Simulation summary

Task: estimate the HSE06 hybrid DFT result for Pd substituting for Ga (Pd_Ga) in CuAu-I ordered In0.5Ga0.5As (net spin 0 μB at charge +1 and 1 μB at charge 0) (remark: from an extrapolated curve; such barriers missed their lab check, and real ones can be far lower).
Answer: classical e⁻ capture barrier (CCD curve crossing, q_initial = +1) 0.76 eV